Task: estimate the r2SCAN result for Tm₉Fe₁₀Ge₁₀ (space group Immm).
Answer: net magnetisation without the 4f contribution 0.00 μB per formula unit